First-principles data

Formula & Space group & Case & Method & Remark & Surface formation energy [J m-2] & measured \\
\hline
ordered In$_{0.5}$Ga$_{0.5}$As$_{0.5}$P$_{0.5}$(11-20) & #156 & 6.2 Å thick layer & GGA-PBE & - & 0.52 & - \\
vanadium(110) & #229 & 16.7 Å thick layer & MACE-MPA-0 (machine-learned potential) & - & 2.50 & V (bcc, Im-3m): mean surface energy = 2.5 J/m² \\
ordered Cd$_{0.75}$Hg$_{0.25}$Se$_{0.25}$Te$_{0.75}$(11-20) & #160 & 11.3 Å thick layer & GGA-PBE & doubtful: it includes the strain energy of another functional's geometry & 0.23 & - \\
HgP4 & P21/c & (010) surface, 15.6 Å film & PET-OMAD-S (machine-learned potential) & - & 0.61 & - \\
B2 MgAu(110) & - & 9.2 Å thick layer & LDA & doubtful: it includes the strain energy of another functional's geometry & 1.05 & - \\
ordered PbSe$_{0.5}$Te$_{0.5}$(110) & #26 & 15.9 Å thick layer & GGA-PBEsol & doubtful & 0.15 & - \\
Cu$_{3}$AgPt$_{2}$(010) & #38 & 7.4 Å thick layer & GGA-PBEsol & - & 1.76 & - \\
hexagonal cupric sulfide(0001) & - & 13.7 Å thick layer & PET-OMat-S (machine-learned potential) & - & 0.59 & - \\